Simulation summary

Pd2Se3 [R-3m], under 3 GPa pressure by rVV10 -> density of states within about 0.2 eV of the Fermi energy 0.563 states/eV per atom
VPd3 [Pm-3m], +4.5% uniaxial strain along [001], other dimensions held by TPSS -> density of states within about 0.2 eV of the Fermi energy 1.068 states/eV per atom, degree of spin polarisation around EF 81.21 %, max. atomic spin moment ms 1.438 Bohr magnetons, strain energy per atom 21.92 meV per atom, stress along the uniaxial loading direction (positive for tension) 10.43 GPa
C15 NbCr2 [Fd-3m], +1% uniaxial strain along [110] by TM -> density of states within about 0.2 eV of the Fermi energy 1.096 states/eV per atom
Ti2Sn [P63/mmc], -1.2% biaxial strain in the (10-10) plane by DFT-r2SCAN -> density of states within about 0.2 eV of the Fermi energy 0.460 states/eV per atom, strain energy per atom 4.086 meV per atom, average in-plane stress (σxx + σyy)/2 (tensile > 0) -3.052 GPa